DFT (PBEsol) gives MnPb2 (I4/mcm) (remark: not the ground state) a net magnetic moment μ of 1.06 μB/atom.
DFT (PBEsol) predicts that the RhCo4Pt3 (010) surface (C2/m, no. 12) (5.3 Å thick film) has an electronic DOS in a window of about ±0.2 eV centered on the Fermi energy of 1.309 states/eV per atom, a near-EF spin polarization of -47.18 % and a highest spin moment of any atom of 2.038 Bohr magnetons.
DFT (r2SCAN) predicts that a Nb-for-Mg substitution (NbMg) in chalcopyrite MgSiP2 (1 in every 10 substituted) has a net spin magnetisation per cell of 1.036 Bohr magnetons and a highest spin moment of any atom of 0.665 Bohr magnetons.
optB88-vdW gives YAlGe (I4/mmm, no. 139) an electronic DOS in a window of about ±0.4 eV centered on the Fermi energy of 0.427 states/eV per atom.
r2SCAN+D3(BJ) predicts that an In-for-Se substitution (InSe) in SeO2 (P212121, no. 19) (1 in every 8 substituted) has a net spin magnetisation per cell of 1 Bohr magnetons and a highest spin moment of any atom of 0.194 Bohr magnetons.
DFT (PBEsol) predicts that Cu3FeS4 (I-42m, no. 121) has an electronic DOS in a window of about ±0.4 eV centered on the Fermi energy of 0.619 states/eV per atom, a near-EF spin polarization of 16.54 % and a highest spin moment of any atom of 2.353 Bohr magnetons.
hybrid DFT (HSE06) predicts that a neutral Se vacancy (VSe) (next to 2 Hf and 1 Zr) in a sheet of Hf2ZrSe6 (27 atoms per supercell) has an ionization energy of 4.74 eV.
r2SCAN+rVV10 gives ReOF2 (C2/m, no. 12) a ΔHf of -1.99 eV/atom.
HSEsol gives Ba2ZnGa3Al4 (C222, no. 21) an electronic DOS in a window of about ±0.4 eV centered on the Fermi energy of 0.249 states/eV per atom.
DFT-LDA gives NiBi2O6 (P42/mnm, no. 136) an electronic DOS in a window of about ±0.4 eV centered on the Fermi energy of 0.433 states/eV per atom and a near-EF spin polarization of 11.78 %.
DFT (r2SCAN) predicts that the ScHf2Zn9 (100) surface (C2/m, no. 12) (8.4 Å thick film) has a mean nearest-neighbor separation of 2.575 Å, a separation of the film's two opposite outermost atomic planes of 6.864 Å and a minimum nearest-neighbour distance of 2.399 Å.
r2SCAN+rVV10 predicts that a Co-for-Al substitution (CoAl) in Y3AlN (Pm-3m, no. 221) (1 in every 7 substituted) has a substitutional energy of 1.98 eV.
AM05 predicts that the KAuS3 (001) surface (C2/c, no. 15) (3.4 Å thick film) (remark: doubtful: it includes the strain energy of another functional's geometry) has a surface formation energy of 0.10 J/m^2.
hybrid DFT (HSE06) predicts that the Ca3Zn (010) surface (Pnma, no. 62) (14.9 Å thick film) (remark: doubtful: it includes the strain energy of another functional's geometry) has a surface formation energy of 0.54 J/m^2.
DFT (r2SCAN) predicts that a (110) film of HfPdCu (about 7 Å thick, with Zn for the outermost Cu) has an electron work function of 4.54 eV.
r2SCAN+rVV10 gives the (11-20) surface of Ni2In3 (P-3m1) (6.5 Å film) (remark: doubtful: it includes the strain energy of another functional's geometry) a surface formation energy of 1.31 J/m^2.